First-principles data

LAK on r2SCAN geometries gives an O atom (bonded to 3 Ga; 3.15 Å from the defect) at an O vacancy holding one H (charge +1; as H on metal; the missing O was bonded to 2 Ga and 1 Zn; nearest metals Ga at 2.0 Å, Ga at 2.0 Å, Zn at 2.6 Å, Ga at 3.1 Å and Ga at 3.3 Å) in amorphous Ga-Zn-O with Ga:Zn = 5:1 (remark: such values missed their lab check; a learned potential made the glass) a ¹⁷O NMR quadrupolar coupling parameter C_Q of 3.97 MHz.
HSE06 on r2SCAN geometries predicts that an O atom (bonded to 2 In, 1 Ga and 1 Zn; 2.77 Å from the defect) at an O vacancy with one H 2.1 Å away (charge -1; as H on metal; the missing O was bonded to 2 Ga and 1 Zn; the metals nearest to the vacant site are Ga at 1.6 Å, Zn at 1.9 Å, Ga at 1.9 Å, Ga at 2.7 Å and Zn at 3.4 Å) in amorphous In-Ga-Zn oxide (In:Ga:Zn = 2:1:1) (remark: such values missed their lab check; a learned potential made the glass; it may ionize in a larger cell; metals trap two of the electrons, and in HSE06 such forms are almost never as stable as charge +1) has a ¹⁷O NMR quadrupolar coupling parameter C_Q of 3.49 MHz.
r2SCAN with semicore states gives an O atom (bonded to 1 In and 3 Zn at 1.95 to 2.39 Å) in amorphous InGaZnO_x (In/Ga/Zn molar ratio 2/1/3) (defect-free, quenched sample 3) (remark: such values missed their lab check; a learned potential made the glass) a ¹⁷O NMR quadrupolar coupling parameter C_Q of -2.27 MHz.
r2SCAN predicts that an O atom (bonded to 1 In and 3 Ga; 3.17 Å from the defect) at interstitial H (charge -1; as a hydroxyl; nearest metals Ga at 2.3 Å, Ga at 2.5 Å, Ga at 2.6 Å, Ga at 2.7 Å and Ga at 2.7 Å) in amorphous In-Ga oxide (In:Ga = 1:5) (remark: such values missed their lab check; a learned potential made the glass; metals trap two of the electrons, and in HSE06 such forms are almost never as stable as charge +1; includes a lasting rearrangement of the glass) has a ¹⁷O NMR quadrupolar coupling parameter C_Q of 2.46 MHz and an electric field gradient asymmetry parameter of 0.65.
HSE06 on r2SCAN geometries predicts that an O atom (bonded to 2 Ga and 1 Zn; 2.95 Å from the defect) at an O vacancy (charge +2; the missing O was bonded to 3 Ga; nearest metals Ga at 2.5 Å, Ga at 3.3 Å, Zn at 3.3 Å, Zn at 3.4 Å and Ga at 3.5 Å) in amorphous Ga-Zn oxide (Ga:Zn = 2:1) (remark: such values missed their lab check; a learned potential made the glass; includes a lasting rearrangement of the glass; the sign means little, as η is near 1) has a ¹⁷O NMR quadrupolar coupling parameter C_Q of -5.59 MHz.
LAK on r2SCAN geometries predicts that an O atom (bonded to 1 In, 1 Ga and 2 Zn at 1.83 to 2.37 Å) in amorphous InGaZnO_x (In/Ga/Zn molar ratio 4/1/1) (defect-free, quenched sample 5) (remark: such values missed their lab check; a learned potential made the glass) has a ¹⁷O NMR quadrupolar coupling parameter C_Q of 3.35 MHz.
r2SCAN predicts that an O atom (bonded to 1 Ga and 3 Zn; 3.20 Å from the defect) at an O vacancy (charge +2; the missing O was bonded to 2 Ga and 2 Zn; nearest metals Ga at 2.2 Å, Zn at 2.4 Å, Zn at 2.5 Å, Ga at 2.6 Å and Ga at 3.2 Å) in amorphous Ga-Zn oxide (Ga:Zn = 1:1) (remark: such values missed their lab check; a learned potential made the glass) has a ¹⁷O NMR quadrupolar coupling parameter C_Q of 2.44 MHz and an electric field gradient asymmetry parameter of 0.50.
r2SCAN with semicore states gives an O atom (bonded to 1 Ga and 3 Zn at 1.87 to 2.19 Å) in amorphous Ga-Zn-O with Ga:Zn = 1:2 (defect-free, quenched sample 3) (remark: such values missed their lab check; a learned potential made the glass; the sign means little, as η is near 1) a ¹⁷O NMR quadrupolar coupling parameter C_Q of 3.05 MHz.
LAK on r2SCAN geometries gives an O atom (bonded to 2 Ga at 1.78 to 1.80 Å) in amorphous InGaZnO_x (In/Ga/Zn molar ratio 1/4/1) (defect-free, quenched sample 6) (remark: such values missed their lab check; a learned potential made the glass) a ¹⁷O NMR quadrupolar coupling parameter C_Q of -4.90 MHz.
r2SCAN predicts that an O atom (bonded to 2 In and 1 Ga; to 1 In and 2 Ga without the defect; 2.57 Å from the defect) at an O vacancy holding one H (charge -1; as H on metal; the missing O was bonded to 3 Ga; nearest metals Ga at 1.9 Å, Ga at 2.2 Å, Ga at 2.5 Å, Ga at 2.5 Å and Ga at 2.9 Å) in amorphous In-Ga-O with In:Ga = 1:2 (remark: such values missed their lab check; a learned potential made the glass; metals trap two of the electrons, and in HSE06 such forms are almost never as stable as charge +1; includes a lasting rearrangement of the glass; the sign means little, as η is near 1) has a ¹⁷O NMR quadrupolar coupling parameter C_Q of 3.45 MHz and an electric field gradient asymmetry parameter of 0.95.
LAK on r2SCAN geometries predicts that an O atom (bonded to 2 Ga and 1 Zn; 2.77 Å from the defect) at an O vacancy holding one H (charge -1; as H on metal; the missing O was bonded to 2 Ga and 1 Zn; nearest metals Ga at 1.5 Å, Ga at 1.6 Å, Zn at 2.0 Å, Ga at 3.5 Å and Zn at 3.5 Å) in amorphous In-Ga-Zn oxide (In:Ga:Zn = 1:3:2) (remark: such values missed their lab check; a learned potential made the glass; metals trap two of the electrons, and in HSE06 such forms are almost never as stable as charge +1) has a ¹⁷O NMR quadrupolar coupling parameter C_Q of 4.06 MHz.
HSE06 on r2SCAN geometries gives an O atom (bonded to 3 In; 3.31 Å from the defect) at an O vacancy holding one H (charge +1; as H on metal; the missing O was bonded to 1 In and 2 Ga; nearest metals In at 1.6 Å, Ga at 1.9 Å, Ga at 3.2 Å, In at 3.2 Å and Ga at 3.3 Å) in amorphous In-Ga-O with In:Ga = 2:1 (remark: such values missed their lab check; a learned potential made the glass; includes a lasting rearrangement of the glass) a ¹⁷O NMR quadrupolar coupling parameter C_Q of 5.50 MHz.
LAK on r2SCAN geometries predicts that an O atom (bonded to 4 Zn; 3.43 Å from the defect) at interstitial H (charge +1; as a hydroxyl; nearest metals Zn at 2.4 Å, Zn at 2.4 Å, Zn at 2.5 Å, Zn at 2.5 Å and Zn at 2.7 Å) in amorphous Ga-Zn-O with Ga:Zn = 1:5 (remark: such values missed their lab check; a learned potential made the glass) has a ¹⁷O NMR quadrupolar coupling parameter C_Q of -2.57 MHz.
r2SCAN gives an O atom (bonded to 1 In, 2 Ga and 1 Zn; 2.66 Å from the defect) at an O vacancy holding one H (charge -1; as H on metal; the missing O was bonded to 2 In and 1 Zn; nearest metals In at 1.8 Å, In at 1.9 Å, Zn at 2.2 Å, Ga at 2.8 Å and Ga at 3.0 Å) in amorphous-phase InGaZnO₄ (remark: such values missed their lab check; a learned potential made the glass; the structure isn't a minimum in HSE06; it may ionize in a larger cell; metals trap two of the electrons, and in HSE06 such forms are almost never as stable as charge +1; the sign means little, as η is near 1) a ¹⁷O NMR quadrupolar coupling parameter C_Q of 3.55 MHz and an electric field gradient asymmetry parameter of 1.
LAK on r2SCAN geometries gives an O atom (bonded to 4 In; 3.40 Å from the defect) at two interstitial H from a split H2 (charge 0; as one H on metal and a hydroxyl; the metals nearest to either H are In at 1.8 Å, Zn at 2.3 Å, In at 2.6 Å, In at 2.8 Å and In at 3.2 Å) in amorphous In-Zn-O with In:Zn = 5:1 (remark: such values missed their lab check; a learned potential made the glass) a ¹⁷O NMR quadrupolar coupling parameter C_Q of 2.49 MHz.
r2SCAN gives an O atom (bonded to 3 In and 1 Zn; 3.15 Å from the defect) at interstitial H (charge +1; as a hydroxyl; nearest metals Zn at 2.4 Å, In at 2.6 Å, In at 2.8 Å, In at 2.8 Å and In at 3.4 Å) in amorphous In-Zn-O with In:Zn = 2:1 (remark: such values missed their lab check; a learned potential made the glass; includes a lasting rearrangement of the glass) a ¹⁷O NMR quadrupolar coupling parameter C_Q of -3.27 MHz and an electric field gradient asymmetry parameter of 0.89.